HfZrO4 (P21)
functional: HSE06@PBE
computed E_g^dir: 5.703 eV

Pt3CdO6 (Cmmm)
functional: r2SCAN
mean atomic volume: 11.8 Å3/atom